Simulation summary

GGA-PBEsol gives a (112̄0)-oriented C₂SiW surface [P3m1] (6.2 Å thick film) an EA of 4.60 eV.

GGA-PBEsol gives a (112̄0)-oriented Ag₂PdSn surface [P3m1] (4.6 Å thick film) a surface formation energy of 0.92 J/m2.